1. PbIn4Te7 (P-3m1), on the lattice of PbBi4Te7: PBE+D3(BJ) average distance from each atom to its closest neighbor 3.034 Å, average nearest-neighbor distance at the 6-coordinate In site 3.079 Å